DFT results

With PBEsol, we obtain for TaWSi₄ (tantalum tungsten silicide) (Cmmm, orthorhombic) (under uniaxial strain of -1.5% in the [001] direction) an electronic DOS in a window of about ±0.2 eV centered on the Fermi energy of 0.240 states/eV per atom, a strain-induced change in total energy of 4.445 meV atom⁻¹ and a uniaxial stress σ (positive in tension) of -6.749 GPa.
Calculations on IrPtSi₂ (iridium platinum silicide) (P2₁/m, monoclinic) with PBEsol yield an electronic DOS in a window of about ±0.2 eV centered on the Fermi energy of 0.132 states/eV per atom.